Simulation summary

ordered Cd0.375Hg0.375Zn0.25Se (Cmm2, #35)
functional: GGA-PBEsol
d_max from Zn to its first coordination shell: 2.461 Å

SnZnF6 (Pm, #6), -3% biaxial strain in the (100) plane
functional: GGA-PBE
d_max from Zn to its first coordination shell: 2.078 Å
ε_⊥ (normal to the (100) plane): 1.003 %

Zn5Pt3 (Pmm2, #25), +0.75% biaxial strain in the (001) plane
functional: GGA-PBE
d_max from Zn to its first coordination shell: 2.898 Å
ε_⊥ (normal to the (001) plane): -0.716 %

Zn2CdTe3 (C222_1, #20), +2.25% biaxial strain in the (100) plane
functional: r²SCAN
d_max from Zn to its first coordination shell: 2.685 Å
ε_⊥ (normal to the (100) plane): -2.696 %

MgZnO2 (Pm), -1% biaxial strain in the (010) plane
functional: GGA-PBEsol
d_max from Zn to its first coordination shell: 1.999 Å
ε_⊥ (normal to the (010) plane): 1.106 %

Zn3Pt3Sb2 (Pmm2, #25), at 4 GPa
functional: GGA-PBEsol
d_max from Zn to its first coordination shell: 3.074 Å
volume change: -3.168 %

ordered Zn0.5Cd0.5SiO3 (Cm, #8), +0.75% biaxial strain in the (010) plane
functional: GGA-PBEsol
d_max from Zn to its first coordination shell: 1.990 Å
ε_⊥ (normal to the (010) plane): -0.461 %

InZn8Y2Na (Pmm2, #25)
functional: GGA-PBE
d_max from Zn to its first coordination shell: 3.221 Å

ordered Cd0.2Hg0.4Zn0.4Te (Imm2, #44), +0.75% uniaxial strain along [100]
functional: GGA-PBEsol
d_max from Zn to its first coordination shell: 2.667 Å
⟨ε_⊥⟩: -0.239 %

Zn2CdO3 (Cm, #8), -1% uniaxial strain along [010]
functional: GGA-PBEsol
d_max from Zn to its first coordination shell: 2.036 Å
⟨ε_⊥⟩: 0.372 %

ordered Mg0.2Zn0.8O (Cm, #8), -3.6% biaxial strain in the (100) plane
functional: GGA-PBE
d_max from Zn to its first coordination shell: 1.994 Å
ε_⊥ (normal to the (100) plane): 3.837 %

ordered Mg0.4Zn0.6O (Imm2, #44)
functional: GGA-PBEsol
d_max from Zn to its first coordination shell: 1.984 Å

orthorhombic ZnSb (Pbca), -2% uniaxial strain along [100]
functional: r²SCAN
d_max from Zn to its first coordination shell: 2.822 Å
⟨ε_⊥⟩: 0.501 %

ordered Mg0.125Cd0.5Zn0.375O (Pm, #6), -1.2% uniaxial strain along [001]
functional: r²SCAN
d_max from Zn to its first coordination shell: 2.001 Å
⟨ε_⊥⟩: 0.486 %